DFT results

Si: the Si(001) surface with 1 Ge and 2 Si added, structure 349b95 was studied in PBEsol, where its energy from the start equals 0.27 eV.